Calculated properties

With PET-MAD-S 1.6 (machine-learned potential), we obtain for ZrTa3Ge2 (I4mm) a softest optical mode frequency at q = 0 (negative if unstable) of 84.53 cm^-1. Calculations on perovskite Ti$_{3}$AlC (+0.75% uniaxial strain parallel to [110]) with HSEsol yield a softest optical mode frequency at q = 0 (negative if unstable) of 219.7 cm^-1. Calculations on rhombohedral InCrO$_{2}$ (R$\bar{3}$m, rhombohedral) with PBEsol yield a softest optical mode frequency at q = 0 (negative if unstable) of 58.86 cm^-1. Calculations on tetragonal PbSbO$_{2}$I (I4mm, tetragonal) with r²SCAN yield a softest optical mode frequency at q = 0 (negative if unstable) of 60.22 cm^-1. Calculations on scheelite-type LuVO$_{4}$ (I4$_{1}$/a, tetragonal) with r²SCAN yield a softest optical mode frequency at q = 0 (negative if unstable) of 113.8 cm^-1, an average high-frequency dielectric constant of 4.843, a static refractive index n(0) averaged over directions of 2.201 and a n$_{e}$ − n$_{o}$ of -0.115. With PET-OMat-S (machine-learned potential), we obtain for tetragonal NbPd$_{4}$ (I4/m, tetragonal) ((001) in-plane biaxial strain of -1%) a softest optical mode frequency at q = 0 (negative if unstable) of 130.2 cm^-1. Calculations on SrCaPCl (P3m1) with r²SCAN yield a softest optical mode frequency at q = 0 (negative if unstable) of 104.0 cm^-1, a mean κ$_{lat}$ (T = 300 K) of 5.169 W m-1 K-1, a basal-plane (⊥ c) lattice thermal conductivity at T = 300 K of 6.208 W m-1 K-1, a c-axis lattice thermal conductivity at 300 K of 3.090 W m-1 K-1 and an isotropic average of the lattice thermal conductivity tensor at 300 K in the absence of isotopic disorder of 5.222 W m-1 K-1. With PBEsol, we obtain for Cd6SSe2Te3 (Pm) a softest optical mode frequency at q = 0 (negative if unstable) of 26.32 cm^-1. With PBEsol, we obtain for monoclinic Cd$_{3}$Sn$_{3}$Se$_{2}$Te$_{4}$ (C2/m, monoclinic) a softest optical mode frequency at q = 0 (negative if unstable) of 30.87 cm^-1. With PBEsol, we obtain for rhombohedral Sr$_{6}$Ca$_{2}$N$_{4}$Se (R3m, rhombohedral) a softest optical mode frequency at q = 0 (negative if unstable) of 56.83 cm^-1. With CHGNet 0.3.0 (machine-learned potential), we obtain for Mn2CoIn (F-43m) (-1.5% biaxial strain in the (111) plane, other dimensions held) (remark: not the ground state) a softest optical mode frequency at q = 0 (negative if unstable) of 139.0 cm^-1. With r²SCAN, we obtain for trigonal Cd$_{3}$Sn$_{3}$S$_{2}$Se$_{4}$ (P$\bar{3}$m1, trigonal) a softest optical mode frequency at q = 0 (negative if unstable) of 36.49 cm^-1. Calculations on tetragonal LaAg$_{2}$GeSi (I4mm, tetragonal) ((001) in-plane biaxial strain of -1.2%) with PBEsol yield a softest optical mode frequency at q = 0 (negative if unstable) of 90.85 cm^-1. Calculations on SnGeSiO6 (P312) (-3% biaxial strain in the (0001) plane) with r²SCAN yield a softest optical mode frequency at q = 0 (negative if unstable) of 228.1 cm^-1, an average high-frequency dielectric constant of 3.711, a static refractive index n(0) averaged over directions of 1.927 and a n$_{e}$ − n$_{o}$ of 0.003. With PET-OMat-S (machine-learned potential), we obtain for tetragonal Sc$_{3}$Ni$_{2}$Zn (P4/mmm, tetragonal) a softest optical mode frequency at q = 0 (negative if unstable) of 88.86 cm^-1. With PBEsol, we obtain for triclinic Ni$_{3}$As$_{2}$O$_{8}$ (P$\bar{1}$, triclinic) a softest optical mode frequency at q = 0 (negative if unstable) of 106.1 cm^-1.